DFT results

When the (110) surface plane of antifluorite lithium sulphide [Fm-3m] (4.0 Å slab) is calculated with r²SCAN, the EA is 1.49 eV.